Simulation summary

Si monovacancy near the interface between HfO2 and Si(001), Si region, 1.7 Å from its upper (001) boundary with HfO2 (interface no. 1), 4 Si in the site's first coordination shell by TASK (remark: one site in one model; shallow levels aren't counted; the defect moves or rebonds away from this site; includes a wider rearrangement of the stack) => equilibrium charge state at EF = EC in Si 0.00 e